Al1 B2 Ca1 Ga1 O7 (space group R3c, no. 161) was studied in WC (remark: doubtful: it includes the strain energy of another functional's geometry), where its mixing energy relative to CaAl2B2O7 and CaGa2B2O7 in the R-3c structure equals -0.828 meV/atom.